Simulation summary

A (100) film of Zr2Ni2Sb (about 10 Å thick (on the ordered crystal's own axes), with Au for the outermost Ni) was studied in r2SCAN, where its calculated band gap equals 0.00 eV.